DFT results

Task: estimate the HSEsol result for Mg-site In in MgY4AuZn2 [#166] (1-in-4 replacement).
Answer: electronic density of states near the Fermi level (within about 0.4 eV) 0.548 states/eV per atom

Q: What does DFT-PBEsol give for a neutral missing Cu atom (12-fold site) in AuCu2 [#194] (36-atom host supercell)?
A: The electronic density of states near the Fermi level (within about 0.4 eV) is 0.320 states/eV per atom.

Task: estimate the hybrid DFT (HSE06) result for LiCu8 [#12].
Answer: electronic density of states near the Fermi level (within about 0.4 eV) 0.232 states/eV per atom

Q: What does MS1 give for B-site C in CrB-type nickel monoboride (with 25% carbon)?
A: The electronic density of states near the Fermi level (within about 0.4 eV) is 0.376 states/eV per atom.

Q: What does DFT (r2SCAN) give for Pt2AgCuAl4 [#25]?
A: The electronic density of states near the Fermi level (within about 0.4 eV) is 0.251 states/eV per atom.

Task: estimate the DFT-PBEsol result for a neutral Ca vacancy (next to 3 Ca, 1 La and 12 Ni) in Ca3LaNi8 [R3m] (36-atom cell).
Answer: electronic density of states near the Fermi level (within about 0.4 eV) 0.805 states/eV per atom

Task: estimate the DFT (LDA) result for Si substituting for As in CuZnAs [Cmc21] (1 in 8).
Answer: electronic density of states near the Fermi level (within about 0.4 eV) 0.114 states/eV per atom

Task: estimate the hybrid DFT (HSE06) result for a neutral Cu vacancy (site 4 of 4) in Au3Cu7 [P-1] (30-atom cell).
Answer: electronic density of states near the Fermi level (within about 0.4 eV) 0.221 states/eV per atom

Task: estimate the WC result for MgCu6Al [#187].
Answer: electronic density of states near the Fermi level (within about 0.4 eV) 0.293 states/eV per atom

Task: estimate the HSEsol result for a neutral C vacancy (next to 3 Al and 3 Ti) in Al4Ti3C6 [R-3m] (52-atom cell).
Answer: electronic density of states near the Fermi level (within about 0.4 eV) 0.135 states/eV per atom

Task: estimate the DFT (LDA) result for a neutral H interstitial defect in Mg3Sc4Ru [#123] (32-atom host supercell).
Answer: electronic density of states near the Fermi level (within about 0.4 eV) 0.876 states/eV per atom

Task: estimate the DFT (r2SCAN) result for L12 Pt3Ag.
Answer: electronic density of states near the Fermi level (within about 0.4 eV) 0.825 states/eV per atom

Q: What does DFT-PBEsol give for Po-site Sb in Ra2CuPoO6 [#225] (1-in-4 replacement)?
A: The electronic density of states near the Fermi level (within about 0.4 eV) is 0.406 states/eV per atom.

Q: What does r²SCAN+SOC give for a neutral missing Si atom in Pt4GaSi [#123] (24-atom host supercell)?
A: The electronic density of states near the Fermi level (within about 0.4 eV) is 0.329 states/eV per atom.

Q: What does DFT (r2SCAN) give for a neutral Zn vacancy (8-fold site) in CaCu2Zn9 [P6/mmm] (36-atom cell)?
A: The electronic density of states near the Fermi level (within about 0.4 eV) is 0.267 states/eV per atom.

Q: What does vdW-DF-cx give for Hf6MnZn5 [#71]?
A: The electronic density of states near the Fermi level (within about 0.4 eV) is 0.493 states/eV per atom.

Task: estimate the hybrid DFT (HSE06) result for Rh-site Ir in LaRhNiAl2 [#67] (1-in-6 replacement).
Answer: electronic density of states near the Fermi level (within about 0.4 eV) 0.469 states/eV per atom

Task: estimate the vdW-DF-C09 result for Ni-site Au (next to 12 Ni) in Fe2Ni5 [#166] (with 20% gold).
Answer: electronic density of states near the Fermi level (within about 0.4 eV) 1.143 states/eV per atom, spin polarisation in the vicinity of the Fermi level -52.38 %, M_tot per cell 7.66 μ_B and largest local spin magnetic moment μ_spin 2.627 μ_B

Task: estimate the optPBE-vdW result for Au substituting for Cu in Ca3Pt3Cu [Cmcm] (1 in 6).
Answer: electronic density of states near the Fermi level (within about 0.4 eV) 0.411 states/eV per atom

Task: estimate the DFT (r2SCAN) result for a neutral missing Mg atom (4-fold site) in Mg5Ga4Al4 [#2] (26-atom host supercell).
Answer: electronic density of states near the Fermi level (within about 0.4 eV) 0.394 states/eV per atom

Q: What does SCAN+rVV10 give for Sr3Sn4Sb [#140]?
A: The electronic density of states near the Fermi level (within about 0.4 eV) is 0.470 states/eV per atom.

Q: What does DFT-PBEsol give for vanadium-site Au in C15 TaV2 (1-in-16 replacement)?
A: The electronic density of states near the Fermi level (within about 0.4 eV) is 0.775 states/eV per atom.

Q: What does vdW-DF3-opt1 give for Pd-site Au in YPdGe2 [#12] (1-in-8 replacement) (remark: doubtful: the cells may differ in a second way, such as a distortion that only some of them made, so their differences needn't come from the stated change)?
A: The electronic density of states near the Fermi level (within about 0.4 eV) is 0.345 states/eV per atom.

Q: What does DFT-PBEsol give for Al substituting for Sn in IrSn [P-3m1] (1 in 18)?
A: The electronic density of states near the Fermi level (within about 0.4 eV) is 0.438 states/eV per atom.

Q: What does DFT-PBEsol give for B-site O (site 1 of 4) in FeNi5B6 [#38] (1-in-18 replacement)?
A: The electronic density of states near the Fermi level (within about 0.4 eV) is 0.410 states/eV per atom, the spin polarisation in the vicinity of the Fermi level is -5.76 %, the M_tot per cell is 1.772 μ_B and the largest local spin magnetic moment μ_spin is 0.742 μ_B.

Task: estimate the hybrid DFT (HSE06) result for a neutral native Se interstitial in Y5SiSe5 [#2] (33-atom host supercell).
Answer: electronic density of states near the Fermi level (within about 0.4 eV) 0.208 states/eV per atom

Task: estimate the rev-vdW-DF2 result for a neutral missing Ag atom in Ca2AgGa5 [#11] (32-atom host supercell).
Answer: electronic density of states near the Fermi level (within about 0.4 eV) 0.328 states/eV per atom

Task: estimate the AM05 result for Rb2NbF6 [#164].
Answer: electronic density of states near the Fermi level (within about 0.4 eV) 0.891 states/eV per atom

Task: estimate the r²SCAN+D3(BJ) result for Te substituting for Se (site 1 of 4) in 4H-NbSe2 [P-6m2] (4.17% Te).
Answer: electronic density of states near the Fermi level (within about 0.4 eV) 0.725 states/eV per atom

Q: What does r²SCAN+SOC give for Nb-site Sn (site 1 of 2) in CoNb3S6 [#182] (1-in-12 replacement) (remark: doubtful: a missing or small moment may come from starting with too little spin, or none)?
A: The electronic density of states near the Fermi level (within about 0.4 eV) is 0.463 states/eV per atom.

Task: estimate the r²SCAN+SOC result for Nb-site Ta in TiNb2Sn [#131] (1-in-16 replacement).
Answer: electronic density of states near the Fermi level (within about 0.4 eV) 1.169 states/eV per atom

Q: What does DFT (r2SCAN) give for Y-site Hf in YPdZn [#157] (1-in-9 replacement)?
A: The electronic density of states near the Fermi level (within about 0.4 eV) is 0.635 states/eV per atom.